Calculated properties

Crystal & Symmetry & System & Functional & Remark & Result & experimental value \\
\hline
tetragonal MgAg2GeSe4 & I-4, no. 82 & -0.8% uniaxial strain along [100] & r2SCAN+D3(BJ)-ATM & - & volume per atom 25.5 Å^3/atom & - \\
orthorhombic CsKLi2Cl4 & Cmmm, no. 65 & - & hybrid DFT (HSE06) & doubtful & hole eff. mass (directional harmonic avg.) 1.501 m0 & - \\
rhombohedral La2CoNiSe6 & R-3, no. 148 & - & DFT (r2SCAN) & - & volumetric mass density 6.695 g/cm3; average distance from each atom to its closest neighbor 2.561 Å; lattice parameter a 7.153 Å; length of lattice vector c 14.60 Å; mean distance d_avg of the 2 nearest atoms from the Se site 2.468 Å & - \\
monoclinic Ca2PbBr6 & C2/m, no. 12 & +2.4% biaxial strain in the (001) plane & evGW0@PBEsol & - & calculated electronic band gap 5.00 eV & - \\
trigonal CoPdCu2In & P3m1, no. 156 & on the lattice of CoPdAu2In & DFT (PBEsol) & - & min. optical phonon freq. at Γ (imag. as negative) 68.22 1/cm & - \\
orthorhombic In2AlN3 & Cmc2_1, no. 36 & - & vdW-DF3-opt1 & - & calculated electronic band gap 0.98 eV & - \\
tetragonal BaLaCuO4 & I4mm, no. 107 & - & DFT (r2SCAN) & - & lattice parameter a 3.910 Å; length of lattice vector c 12.84 Å; volumetric mass density 6.835 g/cm3; average distance from each atom to its closest neighbor 2.160 Å; shortest bond length from Cu to its first coordination sphere 1.958 Å & - \\
rhombohedral AgCu5 & R32, no. 155 & - & PET-OMAD-S (machine-learned potential) & - & volume per atom 12.3 Å^3/atom & - \\
half-Heusler NbRuSb & F-43m, no. 216 & -2.4% biaxial strain in the (001) plane & DFT (r2SCAN) & - & volume per atom 19.0 Å^3/atom & - \\
triclinic In2AlGaB2N6 & P1, no. 1 & - & DFT (PBEsol) & - & calculated electronic band gap 1.59 eV & - \\
PbCd3Te4 & Cm & - & hybrid DFT (HSE06) & - & calculated Eg (direct) 1.839 eV & - \\
Cu2ZnY2Se5 & Cm & - & DFT (r2SCAN) & - & CBM effective mass 0.27 m0 & - \\
trigonal Sn2Ge7Si3 & P3m1, no. 156 & +4.5% shear strain between [1-100] and [11-20] & DFT (PBEsol) & - & min. optical phonon freq. at Γ (imag. as negative) 33.89 1/cm & - \\
CsSrTlI6 & P312 & - & DFT (PBEsol) & - & calculated electronic band gap 1.05 eV & - \\
hexagonal FeCo4Mn & P6/mmm, no. 191 & -2.4% uniaxial strain along [0001] & MEAM (force field) & - & volume per atom 11.2 Å^3/atom & - \\
orthorhombic MgIn3Sc4Ni2 & Amm2, no. 38 & - & DFT (PBEsol) & - & volume per atom 19.5 Å^3/atom & - \\
triclinic Bi2Sb4O8Se & P-1, no. 2 & - & hybrid DFT (HSE06) & - & volumetric mass density 5.593 g/cm3; average distance from each atom to its closest neighbor 2.039 Å; lattice parameter a 6.837 Å; length of lattice vector b 7.339 Å; length of lattice vector c 8.053 Å; mean distance d_avg of the 12 nearest atoms from the Se site 3.473 Å & - \\
monoclinic La4Sc4SeS & C2/m, no. 12 & - & SevenNet-l3i5 (machine-learned potential) & - & volume per atom 26.6 Å^3/atom & - \\
CaLa2Te3 & P-3m1 & - & OFR2 & - & formation energy from the elements -1.74 eV atom⁻¹ & - \\
monoclinic Cd2Hg2SeS2Te & Pm, no. 6 & - & SevenNet-l3i5 (machine-learned potential) & without LO-TO splitting & highest phonon wavenumber at q = 0 (without LO–TO splitting) 241 1/cm & - \\
tetragonal LaPt2In2B & P4/mmm, no. 123 & - & vdW-DF-cx & - & calculated electronic band gap 0.00 eV & - \\
tetragonal Mg2Zr2Ga & I4/mmm, no. 139 & - & MACE-MPA-0 (machine-learned potential) & - & formation energy from the elements -0.23 eV atom⁻¹ & - \\
Pd2AuZn3 & P4/mmm & +0.5% biaxial strain in the (001) plane & revTPSS & - & density of states N(E) averaged over approximately EF ± 0.2 eV 0.309 states/eV per atom & - \\
triclinic C4F12P2 & P-1, no. 2 & at 1 GPa & r2SCAN+D3(BJ) & - & volume per atom 12.4 Å^3/atom & - \\
tetragonal IrRhPt4Al6 & I4/mmm, no. 139 & - & hybrid DFT (HSE06) & - & calculated electronic band gap 0.00 eV & - \\
cubic BaLa3Pd & Pm-3m, no. 221 & - & AM05 & - & calculated electronic band gap 0.00 eV & - \\
cubic CaAlNi4 & F-43m, no. 216 & on the lattice of CaMgNi4 & DFT (r2SCAN) & - & density of states N(E) averaged over approximately EF ± 0.2 eV 0.729 states/eV per atom & - \\
skippenite (Bi2Se2Te) & R-3m, no. 166 & +0.75% biaxial strain in the (0001) plane & SCAN+rVV10 & - & ΔE vs. the undeformed cell 0.701 meV atom⁻¹; half-trace of the in-plane stress tensor (compression negative) 0.547 GPa & - \\
B5N4Sb & Imm2 & - & r2SCAN+rVV10 & - & density of states N(E) averaged over approximately EF ± 0.2 eV 0.163 states/eV per atom & - \\
monoclinic Mg2BeHgZn2Te6 & C2, no. 5 & - & DFT (PBEsol) & - & CBM effective mass 0.12 m0 & - \\
hexagonal RbH & P6_3/mmc, no. 194 & - & DFT (r2SCAN) & - & lattice parameter a 4.122 Å; length of lattice vector c 7.224 Å; volumetric mass density 2.702 g/cm3; average distance from each atom to its closest neighbor 2.988 Å; average distance d_avg from Rb to the 6 nearest atoms 2.988 Å & RbH (rock-salt, Fm-3m): density = 2.59 g/cm³ \\
trigonal MgZnO2 & P-3m1, no. 164 & at 10 GPa & HSE06+BSE & - & RI at 589 nm (incl. excitons) 1.920 & - \\